Simulation summary

At the ωB97X-D3(BJ) level, the precursor complex in the gas-phase ligand metathesis of ZnCl2 with SiH(CH3)3 giving ZnHCl and SiCl(CH3)3 (multiplicity = 1) shows a separation of the silicon and chlorine atoms between which the reaction forms a bond of 3.86 Å and a bond order (Mayer) of the Si–Cl bond formed on going from reactants to products of 0.00.